Simulation summary

reaction Mo((CH3)3CN)(N(CH3)2)* → Mo(N(CH3)2)* + (CH3)3CN* on Mo/Si-terminated tetragonal MoSi2(110)
functional: rev-vdW-DF2
remark: this method missed its lab check; no saddle, and the path may rise further
activation energy along the proposed path, from the adsorbed reactant: 0.96 eV

the reaction SiH2Cl2* → SiH2Cl* + Cl* on Rh(100)
functional: RPBE//rev-vdW-DF2
remark: it probably has a faster way to split; no saddle was found on the path; a reactant or product has no intact minimum; further bonds break past the saddle; the reactant is unbound in this method, so this means little
activation energy along the proposed path, from the adsorbed reactant: 0.00 eV